First-principles data

crystal, system, theory, remark, result
low-density a-InGaZnO4 model with ρ = 4.75 g·cm⁻³, "O atom (bonded to 1 In, 1 Ga and 1 Zn at 1.84 to 2.08 Å), defect-free, quenched sample 7", HSE06 on r2SCAN geometries, such values missed their lab check; a learned potential made the glass, ¹⁷O QCC (C_Q) 5.72 MHz
α-cristobalite SiO2(101) with 4.9 single silanols per nm², "reaction O-SiH3* + H2O2 → O-SiH2(OH)* + H2O (oxidant's insertion; following O-H* + SiH3(NiPr2) → O-SiH3* + HNiPr2; the grafted Si is bonded to one O of the surface), 1.63 nm² cell", HSE06-D3(BJ)//r2SCAN+rVV10, not checked against measurements, "E_ads of the unreacted molecule (negative = bound) -0.65 eV; reaction energy ΔE, separated reactants → separated products -5.02 eV; reaction energy from separated reactants to adsorbed products, before desorption -5.47 eV; desorption energy E_des (gaseous product) 0.45 eV"
RuO4 on chlorinated m-HfO2(-111) with 2.3 on-top and 6.9 bridge-bonded Cl per nm², "coverage 0.76 per nm², intact", r2SCAN+rVV10, -, surface preparation energy (distortion to the adsorption geometry) 0.01 eV; deformation energy of the adsorbate 0.00 eV; E_int between the deformed adsorbate and surface -0.39 eV; nonlocal dispersion contribution to the adsorption energy -0.23 eV; change in vibrational zero-point energy (ZPE) due to adsorption 0.01 eV; highest adsorbate harmonic frequency 986 cm-1